At the r2SCAN level, F-43m GaSb containing 5.5×10²⁰ cm⁻³ of Tl_Ga defects (3.12% of Ga sites) (periodic array of neutral dopants, at the undoped r2SCAN+rVV10 lattice) shows an average relative change in lattice parameter for an unconstrained cell of 0.264 % and a doping-induced linear strain coefficient β (ε = βN) of 4.80 Å³. At the LAK on r2SCAN geometries level, an O atom (bonded to 1 In, 1 Ga and 1 Zn; 3.06 Å from the defect) at an O vacancy (charge 0; the missing O was bonded to 2 In, 1 Ga and 1 Zn; nearest metals In at 1.9 Å, Ga at 2.2 Å, Zn at 2.4 Å, In at 2.8 Å and Ga at 3.5 Å) in amorphous In-Ga-Zn oxide (In:Ga:Zn = 2:3:1) (remark: such values missed their lab check; a learned potential made the glass) shows an electric quadrupole coupling constant C_Q of the O-17 nucleus of 4.12 MHz. At the PBE0-D4//rev-vdW-DF2 level, gaseous AuC10H17N2 in the saturated vapor over solid Au2(C10H17N2)2 (C10H17N2 has SMILES CC1(C)CC2CC(C)(C)[N-]C2=N1) (molecular crystal, space group Pbca, 4 formula units per primitive cell) (remark: the same calculation in rev-vdW-DF2 missed its lab check on differences between like compounds; melting and decomposition are ignored; this method overstates metal-organics' vapor pressures, on average over tenfold) shows a molar fraction at a saturation vapour pressure of 1 Torr of 1.5e-21. At the RPBE//r2SCAN+rVV10 level, the reaction Hf* + Cl* + Hacnac(g) → Hf(acnac)* + HCl(g) (acnac = 4-iminopent-2-en-2-olate) at a top Hf atom (originally bonded to 4 O and 3 Cl) on chlorinated monoclinic HfO2(-111), with 9.2 Cl per nm² (1.31 nm² cell) (remark: not checked against measurements; includes the strain of a crowded layer; may include a rearrangement of the surface) shows a reaction energy for uptake of the ligand of -2.17 eV. According to r2SCAN-D4/SMD//B3LYP-D4 with 12 explicit outer waters, ligand substitution in aqueous medium ([NbO(OH)₃(H₂O)₂] + C₁₀H₁₆N₂O₈ ⇄ [NbO(C₁₀H₁₃N₂O₈)(H₂O)] + 4 H₂O) (ligand, in any protonation state: ethylenediaminetetraacetate) (remark: not checked against measurements, and ωB97M-V/SMD's mean absolute error on binding constants is 2.5 log units) has a log K at 25 °C of 7.7. According to r2SCAN+rVV10, Na-B co-doped h-BN-like ZnO (4.17% Na, 4.17% B of cation sites), constrained to be planar (stress-free, one quasi-random Zn44Na2B2O48 cell) has a volume per cation of 22.34 Å³ and an axial ratio c/a of 1.340. According to PBEsol, B atom adsorption on the (0001) surface of Ru (space group P6₃/mmc) (unreconstructed, with the B step (close-packed, with a triangular microfacet), on the vicinal (01-19) surface with terraces 10.5 Å wide on average, between A and B steps in turn, one B per 8.1 Å of step, with B at the step, in an hcp hollow, bonded to 1 Ru of the step's foot and 2 Ru of the terrace) (remark: converged only to about 0.04 eV) has a work function change relative to the clean surface of 0.06 eV. According to r2SCAN+rVV10, a perovskite superlattice with CaTiO₃ and CaZrO₃ layered parallel to the (111) plane (3 and 1 cation planes in turn, stress-free, space group P21/c) (remark: not checked against measurements) has a mean calcium–ligand distance of 2.453 Å, a minimum bond length around Ca of 2.310 Å, a Ca-site ECoN of 7.2, a Δr_max(Ca) from the ideal site of 0.29 Å, a mean titanium–ligand distance of 1.962 Å and a minimum bond length around Ti of 1.933 Å. At the HSE06 on r2SCAN geometries level, a Ga atom (with a share of the trapped electrons; neighbours O at 1.87, 1.95 and 1.97 Å; nearest metal In at 2.65 Å; 1.81 Å from the defect) at an O vacancy holding one H (charge -1; as H on metal; the missing O was bonded to 2 In and 1 Ga; nearest metals In at 1.6 Å, Ga at 1.8 Å, In at 2.2 Å, In at 3.5 Å and In at 3.5 Å) in amorphous In-Ga oxide (In:Ga = 2:1) (remark: such values missed their lab check; a learned potential made the glass; it may ionize in a larger cell; metals trap two of the electrons, and in HSE06 such forms are almost never as stable as charge +1) shows a ⁷¹Ga QCC (C_Q) of 18.5 MHz and a η (EFG) of 0.27. According to rev-vdW-DF2, gaseous AgC10H19N2, the monomer of Ag2(C10H19N2)2 (C10H19N2 has SMILES CC(C)(C)N=C1CCC(C)(C)[N-]1) (from the crystal with space group P21/c, 2 formula units per primitive cell) has a lowest harmonic vibrational wavenumber of 44 1/cm. At the DD-PBE0 level, O interstitial in an amorphous Ga-Zn mixed oxide (Ga:Zn = 5:1 by moles of metal) (at a site where it rests at charge 0 as a peroxide ion, with O bonded to Ga at 1.89 Å, and O bonded to Ga at 1.93 Å, Ga at 1.96 Å) (remark: a learned potential made the glass; not checked against measurements, and a related check on crystals missed; a single hole may be bound too weakly; one site in one model; a lower form of another sort isn't counted) shows an effective electron correlation energy (U) of -1.29 eV. At the r2SCAN+rVV10 level, the reaction O-Ti(OiPr)3* + H2O → O-Ti(OH)(OiPr)2* + iPrOH (co-reactant's ligand exchange; following O-H* + Ti(OiPr)4 → O-Ti(OiPr)3* + iPrOH; the grafted Ti is bonded to two O of the surface) on hydroxylated monoclinic ZrO2(-111), with 4.5 bridging OH per nm² (1.33 nm² cell) (remark: this method missed its lab check on barriers) shows an activation energy E_a measured from the adsorbed state of 0.73 eV, a ΔE_TS (vs. separated reactants) of 0.13 eV, a transition-state energy relative to the adsorbed products of 0.07 eV and an effective activation barrier E_eff (maximum height of any state above any preceding state, desorption included) of 0.89 eV.